Formula  Space group  Case  Theory  Result
orthorhombic Ba2N3PTi2  Imma  -  LDA  average DOS within approximately ±0.4 eV of the Fermi level 0.101 states/eV per atom
Ga3Al3N5P  Cm  neutral N vacancy (site 4 of 5), 36-atom cell  PBEsol  average DOS within approximately ±0.4 eV of the Fermi level 0.099 states/eV per atom
monoclinic strontium pyrotantalate  C2/m  N(O) defect (3-fold site), 1 in every 21 substituted  r2SCAN  M_tot per cell 1 Bohr magnetons; maximum spin magnetic moment on a single atom 0.667 Bohr magnetons
monoclinic barium orthosilicate  P2_1/m  (010) slab, d_slab = 11.4 Å  HSE06  surface formation energy 0.55 J m-2